First-principles data

α-cristobalite SiO2(101) with 4.9 single silanols per nm², reaction O-TaCl4* + GeH4 → O-TaHCl3* + GeH3Cl (ligand swap with a co-reactant; following O-H* + TaCl5 → O-TaCl4* + HCl; the grafted Ta is bonded to one O and one OH of the surface), 1.63 nm² cell by transition-state theory on RPBE//r²SCAN+rVV10 (remark: not checked against measurements; the products lie above the transition state) → log10 of the rate in s⁻¹ per unoccupied site for gas-phase reactant at 1 Torr crossing the barrier at 100 °C -13.1, log10 of the rate in s⁻¹ per unoccupied site for gas-phase reactant at 1 Torr crossing the barrier at 200 °C -9.7, log10 of the rate in s⁻¹ per unoccupied site for gas-phase reactant at 1 Torr crossing the barrier at 300 °C -7.4, log10 of the rate in s⁻¹ per unoccupied site for gas-phase reactant at 1 Torr crossing the barrier at 400 °C -5.8
a-In-Ga-Zn-O (In:Ga:Zn = 2:1:1) containing an H_i defect, structure 4, 171 atoms per cell, EF = EC, μ = ½E(H2) by HISS (remark: a learned potential made the glass; the activation energy is too high, to judge by measurements) → formation plus migration energy for long-range diffusion, from the lowest-energy site, charge state +1 0.34 eV
the aqueous cleavage of the Si-Cl bond of SiH3-Cl by water, 3 further explicit waters, in pure water, associative path by LC-ωPBE-D3(BJ)/SMD//B3LYP-D4 (remark: this method missed its lab check; the change with temperature is unreliable) → log10 of the Eyring rate constant per bond (s⁻¹) in pure water at 80 °C 8.5, log10 of the Eyring rate constant per bond (s⁻¹) in pure water at 160 °C 8.0
gaseous Mo(SiH2Cl)Cl3 by PW6B95-D3(BJ)//ωB97X-D3(BJ) (remark: the singlet is spin-contaminated, so the true gap may be twice this) → singlet–triplet gap (ES − ET) 32.8 kJ/mol
Al(N(CH3)2)2 adsorbed on Al-terminated θ-CuAl2(001) precovered with 13.7 O per nm², 1.46 nm² surface supercell by rev-vdW-DF2 (remark: this method missed its lab check on clean surfaces; the surface itself rearranges; the layer rearranges into a higher form than its reference, and a lower one may exist; the layer has a lower arrangement that the search missed; may include a further rebuilding of the surface) → ΔEf [Al(s), CH4(g), NH3(g), H2(g) reference] -0.43 eV, weakening of adsorption relative to the clean surface (positive if weaker) -1.92 eV
amorphous InGaZnO4 (cooled at 3 K/ps), O atom (of a hydroxyl; neighbours Zn at 1.97 Å (which has 4 O), Zn at 2.05 Å (4 O), In at 2.22 Å (5 O); H at 0.984 Å; 0.98 Å from the defect) at an O vacancy holding two H (charge +2; as one H on metal and a hydroxyl; the missing O was bonded to 3 Ga; nearest metals Ga at 1.6 Å, Ga at 2.1 Å, Ga at 2.7 Å, Ga at 2.9 Å and In at 3.4 Å) by r2SCAN (remark: not checked against measurements; a learned potential made the glass; includes a lasting rearrangement of the glass; without the cell's charged background, about 0.2 eV higher per unit of positive charge; with the core hole its sign may differ) → initial-state contribution to the O 1s binding energy shift from the average over O atoms in the defect-free film 0.66 eV, defect-induced initial-state shift in the O 1s binding energy of the same atom 1.58 eV
AbBcA BaCcB → AbBcA CbAaC sliding pathway of bilayer α-In2Se3 with its four-coordinate sides on the outside, in-plane lattice strained +1% along both axes, site letters run upward, cations lowercase and anions uppercase by optB86b-vdW (remark: not checked against measurements; sensitive to the choice of valence shells) → interlayer cohesive energy 20.22 meV/Å², peak interlayer shear stress τ_max 378 MPa
cyclo[CH2CH2CH2CH2CH2CH]_ads → cyclo[CH2CH2CH2CH2CHCH]_ads + H_ads at the rhodium (111) surface by rev-vdW-DF2 (remark: this method missed its lab check) → energy barrier for the surface reaction from the adsorbed initial state 0.50 eV
a-In-Ga-O (cation ratio In:Ga = 1:5), Ga atom (bonded to 4 O; 3.72 Å from the defect) at an O vacancy (charge +2; the missing O was bonded to 4 Ga; nearest metals Ga at 2.2 Å, Ga at 2.2 Å, Ga at 2.5 Å, Ga at 2.7 Å and Ga at 3.5 Å) by r2SCAN (remark: such values missed their lab check; a learned potential made the glass) → ⁷¹Ga quadrupole coupling C_Q (eQV_zz/h) -15.7 MHz, asymmetry parameter of the nuclear quadrupole interaction 0.41
bare cubic TaN(100), distorted, etch step HCl(g) → Cl (on 1 Ta) + H (on 1 N) (HCl splitting its H-Cl bond, starting over Ta and N), surface unit cell of 1.54 nm² by RPBE//r²SCAN+rVV10 (remark: not checked against measurements; its electronic state is in doubt; the ideal slab's distortion is peculiar to this cell) → reaction energy relative to the separated reactants -1.61 eV
a free-standing (100) film of 7 cation layers cut from tetragonal (P42/nmc) ZrO2, indexed on a 3.6 × 3.6 × 5.2 Å cell, bare by HSE06 on r²SCAN+rVV10 geometries (remark: not checked against measurements) → specific surface energy (mean of both faces) 1.39 J m⁻², ΔE_tot w.r.t. the bulk P21/c phase 557.5 meV per cation, polymorph energy of the bulk from which the slab was cut, measured from the monoclinic (P21/c) bulk 95.3 meV per cation, absolute vacuum-level difference between the two surfaces 0.01 eV
Pca2₁ ZrO2 with Ba on 3.12% and Nb on 6.25% of the cation sites, zero external stress, random alloy modelled by one Zr29Nb2BaO64 SQS by r²SCAN+rVV10 → V/N_cation 34.24 Å^3, mean polar shift of the anions from ideal fluorite positions 0.293 Å
TaBr4/Al3Ta(110) (Al-terminated) by r²SCAN+rVV10//rev-vdW-DF2 (remark: the same calculation in rev-vdW-DF2 missed its lab check) → energy of adsorption (negative = exothermic) -3.39 eV, formation energy with Ta(s), HBr(g) and H2(g) as reference states -6.03 eV
the gas-phase dissociative ionization e⁻ + ZnMe(CF3) → ZnMe + CF3⁺ + 2 e⁻ by ωB97M-V//ωB97X-D3(BJ) (remark: not checked against measurements) → 0 K thermochemical threshold energy 12.20 eV
wurtzite ZnO, substitutional Cd on the Zn site (Cd(Zn)), BTE-RTA at 300 K, neutral defect density of 1e20 cm^-3 by HSE06 (partly with r²SCAN force constants) + T-matrix and Boltzmann transport (remark: the same calculation in r2SCAN missed its lab check) → 50% accumulation frequency of the lattice thermal conductivity 1.8 THz, phonon MFP at 50% thermal conductivity accumulation 120 nm
otherwise clean Si(001)-2×1, with its top three layers of Ge, reaction Cl* + H* → HCl(g) (recombinative desorption) at neighbouring atoms of two dimers in one row (Ge-Cl and Ge-H), surface cell area 2.36 nm² by r²SCAN+rVV10 (remark: a state with two lone dangling bonds may have a lower, spin-polarized form) → ΔZPE of reaction (to separated products) -0.06 eV
zinc blende AlSb, substitutional Ru on the Al site (Ru(Al)) by DD-RSH-CAM (remark: spin-orbit coupling matters here, and is left out; less sure for a partly filled d or f shell; a charge may not be stable) → transition level ε(0/−) measured from the VBM 0.99 eV, transition level ε(0/−) measured down from the CBM 0.80 eV, transition level ε(−/2−) measured from the VBM 1.08 eV, transition level ε(−/2−) measured down from the CBM 0.71 eV
gas-phase reaction InH2(SH) → InH2 + SH by a collision-limit estimate on CCSD(T)//PBE0-D3(BJ) (remark: not checked against measurements) → log10 of the upper limit to the high-pressure-limit rate constant (s⁻¹) at 200 °C -19.2, log10 of the upper limit to the high-pressure-limit rate constant (s⁻¹) at 300 °C -12.9, log10 of the upper limit to the high-pressure-limit rate constant (s⁻¹) at 400 °C -8.5
amorphous In-Ga-Zn oxide (In:Ga:Zn = 1:1:4), Zn atom (bonded to 4 O at 1.94 to 1.99 Å), defect-free, quenched sample 1 by r²SCAN with semicore states (remark: such values missed their lab check; a learned potential made the glass) → C_Q(⁶⁷Zn) 15.8 MHz
amorphous HfO2 surface bearing 6.7 OH groups per nm², reaction O-[C3H7Cl2Si]* + Hf(NMe2)4 → O-Hf(NMe2)3* + [C3H7Cl2Si]NMe2* (Hf(NMe2)4 = tetrakis(dimethylamido)hafnium) at a full inhibitor layer of trichloro(propyl)silane (bound by Si(nPr)Cl3 + H* → SiC3H7Cl2* + HCl; 2.5 per nm²), 1.19 nm² surface unit cell by rev-vdW-DF2//r²SCAN+rVV10 (remark: not checked against measurements; one patch of a glass that a learned potential made; other bonds change too) → energy of the adsorbed products relative to the separated reactants 0.07 eV
gas-phase dissociation Nb(OMe)2⁻ → Nb(OMe) + OCH3⁻ by ωB97M-V//ωB97X-D3(BJ) (remark: not checked against measurements) → dissociation energy at 0 K 4.23 eV
interstitial C at the coincidence interface of tetragonal MoSi2(110) with Ti(0001), lowest-energy site, 1 solute per 0.71 nm², 4:9 coincidence of surface cells, 0.1° rotation, Ti strained 2.8% and 2.5% by r2SCAN (remark: an idealized interface, with no sites tried inside the Ti) → r_min(C–Ti) measured from the solute 2.00 Å, r_min(C–Mo) measured from the solute 2.21 Å, Voronoi polyhedral volume of the C solute atom 9.9 Å^3
amorphous In-Ga-Zn-O (In:Ga:Zn = 5:1:6), Zn atom (with a share of the trapped electrons; neighbours O at 1.91, 2.00 and 2.04 Å; nearest metal In at 2.65 Å; 2.9 Å from the defect) at interstitial H (charge -1; as a hydroxyl; nearest metals Zn at 2.5 Å, In at 2.6 Å, In at 2.6 Å, Ga at 2.7 Å and Zn at 2.9 Å) by HSE06 ΔSCF on r²SCAN geometries (remark: not checked against measurements; a learned potential made the glass; it may ionize in a larger cell; metals trap two of the electrons, and in HSE06 such forms are almost never as stable as charge +1; without the cell's charged background, about 0.2 eV higher per unit of positive charge) → Zn 2p core-level shift (CLS) from the mean Zn binding energy in the pristine film -0.59 eV
reaction Ni(dmap)* → Ni(CH3N(CH3)CHCH(CH3)O)* + H* on Si-terminated NiSi2(111), dmap: 1-dimethylamino-2-propoxide by harmonic transition-state theory on r²SCAN+rVV10//rev-vdW-DF2 (remark: the same calculation in rev-vdW-DF2 missed its lab check on barriers; the barrier may be too low, as DFT didn't follow the whole path) → log10 k_fwd (s⁻¹) at 200 °C -5.4, log10 k_fwd (s⁻¹) at 300 °C -2.0, log10 k_fwd (s⁻¹) at 400 °C 0.4, common logarithm of the rate constant of the back reaction in s⁻¹ per site, at 300 °C and unit coverages 0.7